Computed values

According to PBE, ordered Sn0.2Si0.3Ge0.5 (Cm) has an average distance from Sn to its 4 nearest neighbors of 2.645 Å. At the r2SCAN level, ordered Ge0.75Sn0.25 (Cm) shows an average distance from Sn to its 4 nearest neighbors of 2.614 Å. According to PBE, ordered Sn0.5Si0.5O2 (P21) has an average distance from Sn to its 4 nearest neighbors of 1.974 Å. At the PBEsol level, ordered Sn0.0625Ge0.0625Si0.875 (Amm2) shows an average distance from Sn to its 4 nearest neighbors of 2.536 Å. According to PBEsol, Ge2SnN4 (Pm) has an average distance from Sn to its 4 nearest neighbors of 2.011 Å. At the PBE level, ordered Si0.5Sn0.5 (Pm) shows an average distance from Sn to its 4 nearest neighbors of 2.705 Å. At the PBEsol level, ordered Sn0.75Si0.25 (Imm2) shows an average distance from Sn to its 4 nearest neighbors of 2.746 Å. According to r2SCAN, Ba2SnPbZr4O12 (Amm2) has an average distance from Sn to its 4 nearest neighbors of 2.353 Å. According to PBE, ordered Sn0.25Ge0.75F2 (C2) has an average distance from Sn to its 4 nearest neighbors of 2.269 Å and an average distance from Ge to its 4 nearest neighbors of 2.102 Å. At the PBEsol level, ordered Si0.5Sn0.375Ge0.125 (Pm) shows an average distance from Sn to its 4 nearest neighbors of 2.601 Å and an average distance from Ge to its 4 nearest neighbors of 2.492 Å. According to PBEsol, ordered Sn0.1Ge0.1Si0.8 (P1) has an average distance from Sn to its 4 nearest neighbors of 2.569 Å. According to PBE, Zn2SnSiN4 (Pc) has an average distance from Sn to its 4 nearest neighbors of 2.052 Å. According to PBEsol, Mg2SnGe5O8 (Pm) has an average distance from Sn to its 4 nearest neighbors of 2.241 Å and an average distance from Ge to its 4 nearest neighbors of 2.077 Å. According to r2SCAN, ordered Sn0.25Ge0.125Si0.625 (Amm2) has an average distance from Sn to its 4 nearest neighbors of 2.592 Å. According to PBE, SnSi2Ge3 (Cmc21) has an average distance from Sn to its 4 nearest neighbors of 2.672 Å. According to PBEsol, Si6C4SnGe (P1) has an average distance from Sn to its 4 nearest neighbors of 2.529 Å.